First-principles data

With HSE06 on r²SCAN geometries, we obtain for a Ga atom (neighbours O at 1.82, 1.82, 1.85 and 1.86 Å; nearest metal In at 2.81 Å; 2.46 Å from the defect) at interstitial H (charge 0; as unbonded H; nearest metals Zn at 2.3 Å, Ga at 2.5 Å, Zn at 2.7 Å, Ga at 2.7 Å and In at 2.7 Å) in amorphous In-Ga-Zn oxide (In:Ga:Zn = 1:2:1) (remark: a learned potential made the glass; this method's Ga and In couplings were 30 to 70% too small in two measured radicals; the isotropic part lacks core polarization; this form is never the stable one in HSE06) a ⁶⁹Ga Fermi-contact hyperfine constant of -51.3 MHz, a smallest-magnitude principal value of the ⁶⁹Ga hyperfine tensor of -49.4 MHz, a ⁶⁹Ga hyperfine tensor eigenvalue of second-largest magnitude of -51.1 MHz and a ⁶⁹Ga hyperfine principal value (largest in magnitude) of -53.4 MHz. With DFT-r2SCAN, we obtain for a Ga atom (neighbours O at 1.88, 1.90, 1.92 and 2.29 Å; nearest metal Ga at 2.63 Å; 2.8 Å from the defect) with the most spin in its sphere at an O vacancy holding one H (charge 0; as H on metal; the missing O was bonded to 3 Ga; nearest metals Ga at 1.7 Å, Ga at 1.9 Å, Ga at 2.1 Å, Ga at 2.8 Å and Ga at 3.1 Å) in glassy Ga$_2$O$_3$ (remark: not checked against measurements; a learned potential made the glass; this method's Ga and In couplings were 30 to 70% too small in two measured radicals; the isotropic part lacks core polarization; this form is never the stable one in HSE06) a ⁶⁹Ga Fermi-contact hyperfine constant of 2453 MHz, a smallest-magnitude principal value of the ⁶⁹Ga hyperfine tensor of 2400 MHz, a ⁶⁹Ga hyperfine tensor eigenvalue of second-largest magnitude of 2405 MHz and a ⁶⁹Ga hyperfine principal value (largest in magnitude) of 2553 MHz. Calculations on a Ga atom (neighbours O at 1.81, 1.84 and 1.85 Å; H at 1.82 Å; nearest metal Zn at 3.17 Å; 1.82 Å from the defect) with the most spin in its sphere at an O vacancy holding two H (charge +1; as H2; the missing O was bonded to 2 In, 1 Ga and 1 Zn; nearest metals Zn at 2.2 Å, Ga at 2.3 Å, In at 2.6 Å, In at 2.6 Å and Ga at 3.2 Å) in amorphous InGaZnO$_4$ with a low mass density of 4.75 g cm⁻³ with DFT-r2SCAN (remark: not checked against measurements; a learned potential made the glass; this method's Ga and In couplings were 30 to 70% too small in two measured radicals; the isotropic part lacks core polarization; this form is never the stable one in HSE06) yield a ⁶⁹Ga Fermi-contact hyperfine constant of 1449 MHz, a smallest-magnitude principal value of the ⁶⁹Ga hyperfine tensor of 1380 MHz, a ⁶⁹Ga hyperfine tensor eigenvalue of second-largest magnitude of 1383 MHz and a ⁶⁹Ga hyperfine principal value (largest in magnitude) of 1586 MHz. Calculations on a Ga atom (neighbours O at 1.84, 1.89 and 1.89 Å; nearest metal Ga at 3.03 Å; 1.77 Å from the defect) with the most spin in its sphere at an O vacancy (charge +1; the missing O was bonded to 3 Ga; nearest metals Ga at 1.8 Å, Ga at 1.8 Å, Ga at 2.6 Å, Ga at 3.5 Å and Ga at 3.5 Å) in Ga-Zn-O in the amorphous phase (Ga:Zn at. ratio 2:1) with HSE06 on r²SCAN geometries (remark: not checked against measurements; a learned potential made the glass; this method's Ga and In couplings were 30 to 70% too small in two measured radicals; the isotropic part lacks core polarization; this form is never the stable one in HSE06) yield a ⁶⁹Ga Fermi-contact hyperfine constant of 2442 MHz, a smallest-magnitude principal value of the ⁶⁹Ga hyperfine tensor of 2369 MHz, a ⁶⁹Ga hyperfine tensor eigenvalue of second-largest magnitude of 2371 MHz and a ⁶⁹Ga hyperfine principal value (largest in magnitude) of 2586 MHz. With DFT-r2SCAN, we obtain for a Ga atom (neighbours O at 1.81, 1.84, 2.01 and 2.04 Å; nearest metal Ga at 2.82 Å; 3.49 Å from the defect) at an O vacancy (charge +1; the missing O was bonded to 3 Ga; nearest metals Ga at 1.5 Å, Ga at 1.9 Å, Ga at 2.1 Å, Ga at 3.2 Å and Ga at 3.5 Å) in In-Ga-O in the amorphous phase (In:Ga at. ratio 1:5) (remark: not checked against measurements; a learned potential made the glass; this method's Ga and In couplings were 30 to 70% too small in two measured radicals; the isotropic part lacks core polarization; this form is never the stable one in HSE06) a ⁶⁹Ga Fermi-contact hyperfine constant of 105 MHz, a smallest-magnitude principal value of the ⁶⁹Ga hyperfine tensor of 99.0 MHz, a ⁶⁹Ga hyperfine tensor eigenvalue of second-largest magnitude of 99.0 MHz and a ⁶⁹Ga hyperfine principal value (largest in magnitude) of 115 MHz. Calculations on a Ga atom (neighbours O at 1.82, 1.83, 1.84 and 2.10 Å; nearest metal Ga at 2.83 Å; 2.32 Å from the defect) at an O vacancy (charge +1; the missing O was bonded to 3 Ga; nearest metals Ga at 1.9 Å, Ga at 2.3 Å, Zn at 2.8 Å, Ga at 3.0 Å and Zn at 3.4 Å) in amorphous Ga-Zn oxide (Ga:Zn = 1:1) with HSE06 on r²SCAN geometries (remark: not checked against measurements; a learned potential made the glass; this method's Ga and In couplings were 30 to 70% too small in two measured radicals; the isotropic part lacks core polarization; this form is never the stable one in HSE06) yield a ⁶⁹Ga Fermi-contact hyperfine constant of 59.9 MHz, a smallest-magnitude principal value of the ⁶⁹Ga hyperfine tensor of 55.3 MHz, a ⁶⁹Ga hyperfine tensor eigenvalue of second-largest magnitude of 55.5 MHz and a ⁶⁹Ga hyperfine principal value (largest in magnitude) of 68.7 MHz. With DFT-r2SCAN, we obtain for a Ga atom (neighbours O at 1.82, 1.86, 1.87 and 1.95 Å; nearest metal Ga at 2.98 Å; 4.5 Å from the defect) at an O vacancy holding one H (charge 0; as H on metal; the missing O was bonded to 3 Ga; nearest metals Ga at 1.5 Å, Ga at 1.8 Å, Ga at 2.1 Å, Ga at 3.2 Å and Ga at 3.7 Å) in Ga-Zn-O in the amorphous phase (Ga:Zn at. ratio 5:1) (remark: not checked against measurements; a learned potential made the glass; this method's Ga and In couplings were 30 to 70% too small in two measured radicals; the isotropic part lacks core polarization; this form is never the stable one in HSE06) a ⁶⁹Ga Fermi-contact hyperfine constant of 63.4 MHz, a smallest-magnitude principal value of the ⁶⁹Ga hyperfine tensor of 60.7 MHz, a ⁶⁹Ga hyperfine tensor eigenvalue of second-largest magnitude of 61.3 MHz and a ⁶⁹Ga hyperfine principal value (largest in magnitude) of 68.3 MHz. With LAK on r²SCAN geometries, we obtain for a Ga atom (neighbours O at 1.79, 1.80 and 1.89 Å; nearest metal Ga at 2.91 Å; 1.62 Å from the defect) at an O vacancy (charge +1; the missing O was bonded to 2 Ga and 1 Zn; nearest metals Ga at 1.6 Å, Ga at 1.9 Å, Zn at 2.1 Å, Zn at 3.8 Å and Ga at 3.8 Å) in amorphous In-Ga-Zn-O (In:Ga:Zn = 1:3:2) (remark: not checked against measurements; a learned potential made the glass; the isotropic part lacks core polarization; this form is never the stable one in HSE06) a ⁶⁹Ga Fermi-contact hyperfine constant of 571 MHz, a smallest-magnitude principal value of the ⁶⁹Ga hyperfine tensor of 522 MHz, a ⁶⁹Ga hyperfine tensor eigenvalue of second-largest magnitude of 526 MHz and a ⁶⁹Ga hyperfine principal value (largest in magnitude) of 664 MHz. Calculations on a Ga atom (neighbours O at 1.85, 1.91, 1.92 and 2.03 Å; H at 1.87 Å; nearest metal Ga at 2.86 Å; 1.87 Å from the defect) at an O vacancy holding two H (charge +1; as H2; the missing O was bonded to 1 In and 2 Ga; nearest metals Ga at 2.1 Å, In at 2.5 Å, Ga at 2.6 Å, Ga at 2.9 Å and Ga at 3.4 Å) in amorphous In-Ga-Zn-O (In:Ga:Zn = 1:4:1) with DFT-r2SCAN (remark: not checked against measurements; a learned potential made the glass; this method's Ga and In couplings were 30 to 70% too small in two measured radicals; the isotropic part lacks core polarization; this form is never the stable one in HSE06) yield a ⁶⁹Ga Fermi-contact hyperfine constant of 601 MHz, a smallest-magnitude principal value of the ⁶⁹Ga hyperfine tensor of 559 MHz, a ⁶⁹Ga hyperfine tensor eigenvalue of second-largest magnitude of 563 MHz and a ⁶⁹Ga hyperfine principal value (largest in magnitude) of 681 MHz. With DFT-r2SCAN, we obtain for a Ga atom (neighbours O at 1.82, 1.88, 1.90 and 1.93 Å; H at 2.04 Å; nearest metal Ga at 2.87 Å; 2.04 Å from the defect) at interstitial H (charge 0; as H on metal; nearest metals Ga at 2.0 Å, Ga at 2.7 Å, Ga at 2.8 Å, Ga at 3.0 Å and Ga at 3.1 Å) in In-Ga-O in the amorphous phase (In:Ga at. ratio 1:2) (remark: a learned potential made the glass; this method's Ga and In couplings were 30 to 70% too small in two measured radicals; the isotropic part lacks core polarization; this form is never the stable one in HSE06) a ⁶⁹Ga Fermi-contact hyperfine constant of -124 MHz, a smallest-magnitude principal value of the ⁶⁹Ga hyperfine tensor of -97.0 MHz, a ⁶⁹Ga hyperfine tensor eigenvalue of second-largest magnitude of -136 MHz and a ⁶⁹Ga hyperfine principal value (largest in magnitude) of -138 MHz. Calculations on a Ga atom (neighbours O at 1.85, 1.90, 1.93, 1.94 and 2.02 Å; nearest metal In at 3.02 Å; 2.66 Å from the defect) at interstitial H (charge 0; as H on metal; nearest metals In at 2.1 Å, Ga at 2.7 Å, In at 2.8 Å, In at 3.2 Å and Ga at 3.2 Å) in In-Ga-O in the amorphous phase (In:Ga at. ratio 2:1) with LAK on r²SCAN geometries (remark: a learned potential made the glass; the structure isn't a minimum in HSE06; the isotropic part lacks core polarization; this form is never the stable one in HSE06) yield a ⁶⁹Ga Fermi-contact hyperfine constant of -45.1 MHz, a smallest-magnitude principal value of the ⁶⁹Ga hyperfine tensor of -43.4 MHz, a ⁶⁹Ga hyperfine tensor eigenvalue of second-largest magnitude of -44.7 MHz and a ⁶⁹Ga hyperfine principal value (largest in magnitude) of -47.3 MHz.